Computed values

cubic HfC (space group Fm3̄m), Re(Hf), chemical-potential range limited by precipitation of the pure elements or by vacancies forming spontaneously, without other compounds as competing phases by optB86b-vdW on r2SCAN geometries (remark: not checked against measurements) → solution energy of Re under Hf-rich conditions, relative to bulk Re 2.45 eV, solution energy of Re under C-rich conditions, relative to bulk Re 1.03 eV
cubic Y₂O₃ (space group Ia3̄), vanadium at the yttrium position, energetically preferred configuration in each charge state by DD-r2SCAN (remark: the supercell may bias an open shell's anisotropy; not checked against measurements) → minimum eigenvalue of the elastic dipole tensor P(q = +1), electron chemical potential at the VBM (positive for a defect that expands the host) -15.8 eV, elastic dipole tensor, middle principal component, q = +1, EF at VBM, positive if the defect expands the lattice -14.4 eV, largest principal value of the elastic dipole tensor in charge state +1 with the Fermi level at the VBM (positive for lattice expansion) -13.7 eV
elementary step Si₂Cl₆* → SiCl₂SiCl₃* + Cl* on the Si-terminated ZrSi₂(021) surface, axes c < a < b by harmonic transition-state theory on rev-vdW-DF2 (remark: this method missed its lab check on barriers; DFT didn't follow the whole path) → common logarithm of the rate constant of the back reaction in s⁻¹ per site, at 300 °C and unit coverages -4.2, base-10 logarithm of the reactive sticking coefficient at 300 °C -2.5
the gas-phase protolysis WF3I3 + HI → WF2I4 + HF by PW6B95-D3(BJ)//ωB97X-D3(BJ) (remark: the same calculation in ωB97M-V missed its lab check on transition metals' reaction enthalpies) → molar reaction enthalpy ΔrH at T = 298 K 18.5 kJ mol⁻¹
splitting of the silicon model compound SiF₃-SiH₂OH at the Si-Si bond by the HF₂⁻ anion in water, 3 extra explicit H2O, [etchant] = 1 M, associative pathway by ωB97M-V/SMD//B3LYP-D4 (remark: this method missed its lab check) → INT3 ΔEel vs. isolated reactants (bond broken, new group bound to the centre) -60.4 kJ mol⁻¹, electronic energy of the fourth transition state relative to the separated reactants (Si-O forms) -43.9 kJ/mol, electronic energy of the fourth intermediate relative to the separated reactants (with the bond broken and a new group on the center) -82.2 kJ/mol, electronic energy of the fifth transition state relative to the separated reactants (3 H transfers) -54.8 kJ/mol, electronic energy ΔE of the product complex referenced to the free reactants -254.5 kJ mol⁻¹
nitrogen-vacancy–oxygen complex near the interface of Al₂O₃-capped GaN(0001), d = 0.9 Å into GaN, interface 2: N-polar GaN(0001̄)/Al₂O₃ by r2SCAN (remark: one site in one model; shallow levels aren't counted) → stable charge state across the GaN band gap 1 e
MgZnO2 (Pmc21) with Sb on 12.5% of the Zn sites (2.6×10²¹ cm⁻³), ordered alloy, periodic array of neutral dopants, at the undoped r2SCAN lattice, site symmetry m, no spin-orbit coupling by r2SCAN (remark: not checked against measurements; the host is distorted throughout the cell; another form is close in energy, and other methods may prefer it) → net magnetisation per impurity atom 1 μB, μ(Sb) 0.37 μB, magnetic moment μNN on the neighbors of Sb 0.23 μB
bare GaN(101̄0) surface, ordered monolayer of the phosphonic acid C6H7O3P (R-PO(OH)2 → RPO3H* + H*, R = phenyl, H* on a surface anion), surface density 3.04 molecules per nm², 1 in each cell by r2SCAN+rVV10 on rev-vdW-DF2 geometries (remark: not checked against measurements; protons moved, so the layer isn't quite the equation's product) → average reaction energy per adsorbate (uncoated surface and gas as reference, negative = favourable) -5.84 eV
bare AlN(10-10), ordered monolayer of the thiol C11H25NS (R-SH → RS* + H*, R = 11-aminoundecyl, H* on a surface anion), 2.59 molecules per nm², 2 per cell by rev-vdW-DF2 → N_gauche in the tails 0 per cell, mean count of surface attachment bonds 2 per molecule, average S–Al bond length (molecule–surface) 2.49 Å
COOH adsorbed on the (211) face of iridium after preadsorption of 1.6 C5H4CH3 groups per nm², A = 1.82 nm² by RPBE//rev-vdW-DF2 (remark: the same calculation in rev-vdW-DF2 missed its lab check on clean surfaces) → E_form (ref. H₂O(g), CH₄(g), H₂(g)) 1.41 eV
hexagonal La2O3 (space group P-3m1), Ti on La's site, charge 0, spin 1/2, about Cs symmetry, nucleus: O with 5 La at 2.45 to 2.80 Å, 3.35 Å from the atom with the most spin by DD-PBE0 on HSE06 geometries → a_iso(¹⁷O) -1.64 MHz, A_dip(¹⁷O) (A∥ = A_iso + 2A_dip) -0.36 MHz, e²qQ/h for ¹⁷O 0.93 MHz, net unpaired spin inside the atomic Voronoi polyhedron 0.003 electrons
monoclinic ZrO₂, Sc(Zr)-Sc(Zr), charge -1, spin 1/2, about C1 symmetry, nucleus: O with 2 Sc at 2.15 to 2.19 Å and 1 Zr at 2.24 Å, with the most spin by DD-PBE0 on HSE06 geometries (remark: this charge is never the stable one) → a_iso(¹⁷O) -39.5 MHz, A_dip(¹⁷O) (A∥ = A_iso + 2A_dip) -124 MHz, e²qQ/h for ¹⁷O -15.0 MHz, net unpaired spin inside the atomic Voronoi polyhedron 0.854 electrons